* interstitial O near the interface of amorphous HfO2 on amorphous InGaZnO4, 0.7 Å into the amorphous InGaZnO4 from interface 2, bonded to 1 Hf + 1 In + 1 O at charge +1, bonded to 2 Hf + 1 In at charge -2: HSE06 (remark: one site in one model; this method missed its lab check; includes rebonding) optical (vertical) transition level ε_opt(+1→0) with respect to the valence band maximum of amorphous InGaZnO4 3.29 eV, energy gained by relaxing the defect in charge state 0 from the geometry of charge state +1 1.67 eV, optical (vertical) transition level ε_opt(0→+1) with respect to the valence band maximum of amorphous InGaZnO4 0.29 eV, energy gained by relaxing the defect in charge state +1 from the geometry of charge state 0 1.32 eV, mass-weighted displacement ΔQ between charge states +1 and 0 6.4 amu^½ Å
* interstitial O near the interface in model 2 of a-SiO2 on a-InGaZnO4, 0.4 Å inside a-SiO2 from interface 2, coordinated by 2 O (q = +2) or by 1 Si and 2 Zn (q = -2): HSE06 (remark: one site in one model; this method missed its lab check; includes rebonding) optical (vertical) transition level ε_opt(+1→0) with respect to the valence band maximum of amorphous InGaZnO4 3.14 eV, energy gained by relaxing the defect in charge state 0 from the geometry of charge state +1 1.85 eV, optical (vertical) transition level ε_opt(0→+1) with respect to the valence band maximum of amorphous InGaZnO4 0.11 eV, energy gained by relaxing the defect in charge state +1 from the geometry of charge state 0 1.18 eV, mass-weighted displacement ΔQ between charge states +1 and 0 5.6 amu^½ Å
* near-interfacial F_i defect in an a-Al2O3/a-InGaZnO4 stack, 0.2 Å from interface 1 in a-Al2O3, bonded to 2 Al for q = +1 and to 3 Al for q = -1: HSE06 (remark: one site in one model; a metastable level; the glass itself may hold the carrier; includes a wider rearrangement of the stack; this method missed its lab check; includes rebonding) optical (vertical) transition level ε_opt(0→-1) with respect to the valence band maximum of amorphous InGaZnO4 2.72 eV, energy gained by relaxing the defect in charge state -1 from the geometry of charge state 0 1.93 eV, mass-weighted displacement ΔQ between charge states 0 and -1 8.0 amu^½ Å